First-principles data

When Rh₄CuGe₂ in R3̄m is calculated with r²SCAN, the real dielectric function ε1(633 nm) is -0.96 and the Im(ε) at 633 nm is 17.